Within r²SCAN+SOC, triclinic Ca4PdPt3In2 in P1 (remark: doubtful: it includes the strain energy of another functional's geometry) is found to have a mixing energy relative to Ca2Pt2In and Ca2Pd2In in the C2/c structure of -1.838 meV atom⁻¹.